{"formula": "LaGdO2", "sg": "#166", "xc": "r2SCAN", "shear modulus G [GPa]": 80.4, "modulus of elasticity [GPa]": 198, "Poisson ratio": 0.23, "density ρ [g/cm3]": 8.55, "bulk modulus (K) [GPa]": 122, "Ranganathan–Ostoja-Starzewski anisotropy index": 0.30}
{"formula": "NbZn2 Laves phase", "xc": "r2SCAN", "shear modulus G [GPa]": 95.4, "modulus of elasticity [GPa]": 238, "Poisson ratio": 0.25, "density ρ [g/cm3]": 8.40, "bulk modulus (K) [GPa]": 156, "Ranganathan–Ostoja-Starzewski anisotropy index": 0.00}
{"formula": "ThP4O12", "sg": "#2", "xc": "r2SCAN", "shear modulus G [GPa]": 36.1, "modulus of elasticity [GPa]": 87.2, "Poisson ratio": 0.21, "density ρ [g/cm3]": 3.99, "bulk modulus (K) [GPa]": 48.7, "Ranganathan–Ostoja-Starzewski anisotropy index": 0.25, "expt.": "ThP4O12 (orthorhombic): density = 4.08 g/cm³ (289 K)"}
{"formula": "KBC4O8", "sg": "#63", "xc": "r2SCAN", "shear modulus G [GPa]": 9.1, "modulus of elasticity [GPa]": 23.2, "Poisson ratio": 0.27, "density ρ [g/cm3]": 2.03, "bulk modulus (K) [GPa]": 14.5, "Ranganathan–Ostoja-Starzewski anisotropy index": 8.8}
{"formula": "SrFeAuP", "sg": "#129", "xc": "r2SCAN", "shear modulus G [GPa]": 34.1, "modulus of elasticity [GPa]": 88.0, "Poisson ratio": 0.29, "density ρ [g/cm3]": 7.52, "bulk modulus (K) [GPa]": 69.4, "Ranganathan–Ostoja-Starzewski anisotropy index": 0.84}
{"formula": "Mg5In5Ga2", "sg": "C2/m", "xc": "r2SCAN", "shear modulus G [GPa]": 13.4, "modulus of elasticity [GPa]": 36.8, "Poisson ratio": 0.37, "density ρ [g/cm3]": 5.24, "bulk modulus (K) [GPa]": 48.5, "Ranganathan–Ostoja-Starzewski anisotropy index": 0.25}
{"formula": "Co2CrO5", "sg": "#15", "xc": "r2SCAN+U", "shear modulus G [GPa]": 137, "modulus of elasticity [GPa]": 338, "Poisson ratio": 0.24, "density ρ [g/cm3]": 5.72, "bulk modulus (K) [GPa]": 211, "Ranganathan–Ostoja-Starzewski anisotropy index": 0.37}
{"formula": "BiZn2SbO6", "sg": "#146", "xc": "r2SCAN", "shear modulus G [GPa]": 50.2, "modulus of elasticity [GPa]": 131, "Poisson ratio": 0.31, "density ρ [g/cm3]": 7.02, "bulk modulus (K) [GPa]": 97.8, "Ranganathan–Ostoja-Starzewski anisotropy index": 1.4}